Simulation summary

Within OFR2, Pt4 W1 in I4/m (+2.4% biaxial strain in (110), no Poisson relaxation) is found to have a D(E) averaged from about 0.2 eV below to about 0.2 eV above E$_F$ of 0.908 states/eV per atom. Within PBEsol+D3(BJ), As2 Sn1 Zn1 in Cm is found to have a D(E) averaged from about 0.2 eV below to about 0.2 eV above E$_F$ of 0.077 states/eV per atom. Al6 Co1 Ni1 Pt2 in Pm (+1.5% (001) biaxial strain) was studied in r²SCAN, where its D(E) averaged from about 0.2 eV below to about 0.2 eV above E$_F$ equals 0.305 states/eV per atom, its total energy per atom referenced to zero strain equals 5.965 meV/atom and its ⟨σ$_∥$⟩ (tension positive) equals 4.309 GPa. Within HSE, Zr4TiMg5 in P4/mmm (+2% biaxial strain in the (001) plane) is found to have a D(E) averaged from about 0.2 eV below to about 0.2 eV above E$_F$ of 0.395 states/eV per atom. Hf2 O1 Pd1 in Cmcm (cell parameters taken from Hf$_2$PdN) was studied in BEEF-vdW, where its D(E) averaged from about 0.2 eV below to about 0.2 eV above E$_F$ equals 0.392 states/eV per atom. PtS in P63mc was studied in DFT-LDA, where its D(E) averaged from about 0.2 eV below to about 0.2 eV above E$_F$ equals 0.650 states/eV per atom, its mean Fermi speed equals 4.370 10⁵ m/s and its relative total energy (P42/mmc phase taken as zero) equals 421.7 meV/atom. Within r²SCAN+rVV10, TiMoReS6 in P3m1 (at 4 GPa) is found to have a D(E) averaged from about 0.2 eV below to about 0.2 eV above E$_F$ of 0.322 states/eV per atom, a DOS spin polarization near E$_F$ of 56.09 % and a largest local magnetic moment (spin contribution) of 0.462 μB. Co3 Nb1 Ni3 Ta1 in Amm2 was studied in DFT-LDA, where its D(E) averaged from about 0.2 eV below to about 0.2 eV above E$_F$ equals 0.839 states/eV per atom and its largest local magnetic moment (spin contribution) equals 0.007 μB.